Simulation summary

Calculations on the reaction [C6H13S]* + Ru(tmm)(CO)3 → [C6H13S]Ru(tmm)(CO)2* + CO (Ru(tmm)(CO)3 = tricarbonyl(trimethylenemethane)ruthenium) at a full inhibitor layer of hexanethiol (bound by HexSH → C6H13S* + ½ H2; 5.6 per nm²), less one molecule per cell, on clean TiN(100) (1.78 nm² surface unit cell, gas-phase pressure of 10 Pa) with transition-state theory on r2SCAN+rVV10 (remark: not checked against measurements; a higher saddle may lie on the way; an unconfirmed saddle; its electronic state is in doubt; other bonds change too; with estimated vibrations) yield an Arrhenius E_a of the reaction from the adsorbed state at 250 °C of 2.89 eV, a log10 A (s⁻¹), reaction from the adsorbed state, 250 °C of 11.3 and a decadic logarithm of the rate coefficient in s⁻¹ for reaction out of the adsorbed state at 250 °C of -16.5. Calculations on an O atom (bonded to 1 In, 1 Ga and 1 Zn; 3.08 Å from the defect) at an O vacancy holding one H (charge +1; as H on metal; the missing O was bonded to 1 In, 1 Ga and 1 Zn; nearest metals Zn at 1.9 Å, In at 2.2 Å, Zn at 2.7 Å, Ga at 2.9 Å and In at 3.2 Å) in amorphous InGaZnO4 with a low mass density of 5.24 g cm⁻³ with HSE06 on r2SCAN geometries (remark: such values missed their lab check; a learned potential made the glass) yield a ¹⁷O quadrupolar coupling constant C_Q of 5.23 MHz. Calculations on the reaction O(g) → O(surface) on Si0.5Ge0.5(100)-(2×1), with one H on each dimer atom, after adsorbing 1.6 O per nm² (1.23 nm² cell) with rev-vdW-DF2//r2SCAN+rVV10 (remark: r2SCAN+rVV10 missed its lab check on metals; a rebuilt layer, which a real surface needn't reach; one random arrangement of the alloy) yield an average reaction energy from zero to this coverage of -6.58 eV. With optB88-vdW//rev-vdW-DF2, we obtain for the surface reaction CH3C(CH3)NH_ads → CH3C(CH3)N_ads + H_ads on single-crystal Mo(321) (remark: not checked against measurements) a reaction energy E_rxn, non-interacting separate adsorbates of -0.72 eV.